Calculated properties

Crystal & Theory & Remark & Energy at the step's foot relative to the terrace [eV] \\
\hline
a single Rh adatom at an A step (with a square microfacet), with W in every second site of its edge, of Rh(111) & RPBE & the added element's arrangement is assumed & -1.428 \\
lone copper adatom at a B step on Cu(111) whose edge has tungsten in every second site & RPBE & the adatom is partly embedded, or the surface buckles under it; the added element's arrangement is assumed & -0.849 \\